Computed values

Q: What does DFT-r2SCAN give for a (0001) film of Ge3N4 (about 8 Å thick, with P for the outermost N)?
A: The electron affinity is 4.7 eV.

Task: estimate the DFT-r2SCAN result for Mo replacing Mg in cubic Mg2Si (space group Fm-3m) (site fraction 1/16) (remark: doubtful: the moment doesn't fit the electron count, so bands are partly filled on this k-mesh).
Answer: computed gap between filled and empty levels 0.000 eV

Q: What does DFT-HSE06 give for TaNb3Ru2 (space group Amm2)?
A: The bulk modulus is 243 GPa.

Q: What does DFT-r2SCAN give for a neutral O monovacancy in trigonal BiOsBaO6 (space group P312) (27-atom host supercell, chemical potentials taken from the elemental phases)?
A: The formation energy is 1.3 eV.

Task: estimate the DFT-r2SCAN result for the (110) face of tetragonal NiPt4Co (space group P4/mmm) (d_slab = 3.8 Å).
Answer: net magnetic moment 0.8 μB/atom

Q: What does DFT-HSE06 give for monoclinic Ga2ZnMg3Y6 (space group Cm)?
A: The volume is 25 Å³/atom.

Q: What does DFT-PBEsol give for Ca2Pd2In (space group C2/c)?
A: The bulk modulus is 65 GPa.

Q: What does PET-OMat-S (machine-learned potential) give for tetragonal AgTaZr (space group P4/nmm)?
A: The bulk modulus is 120 GPa.